Task: estimate the r2SCAN+rVV10 result for Zn–Ga–Si–Sn–O glass (16.1 at.% Zn, 9.7 at.% Ga, 8.5 at.% Si, 6 at.% Sn and 59.7 at.% O) (remark: a learned potential made the glass).
Answer: vibrational specific heat (harmonic, T = 500 K) 0.595 kJ/(kg K) and vibrational specific heat (harmonic, T = 600 K) 0.619 kJ/(kg K)

Q: What does r2SCAN+rVV10 give for Zn–Ga–O glass (37.5 at.% Zn, 10 at.% Ga and 52.5 at.% O) (remark: a learned potential made the glass; this method failed its lab check; its conductivities tend to be low)?
A: The vibrational thermal conductivity at 600 K in the Allen–Feldman model is 0.819 W/(m·K).

Q: What does r2SCAN with HSE06's shift give for amorphous Ti66Al23Hf11 oxide (remark: a learned potential made the glass)?
A: The calculated Tauc gap is 4.029 eV and the n (λ = 633 nm) is 2.242.

Q: What does r2SCAN+rVV10 give for GeSbSe glass (atomic ratio Ge:Sb:Se = 29:18:53) (remark: a learned potential made the glass)?
A: The vibrational specific heat (harmonic, T = 500 K) is 0.289 kJ/(kg K) and the vibrational specific heat (harmonic, T = 600 K) is 0.291 kJ/(kg K).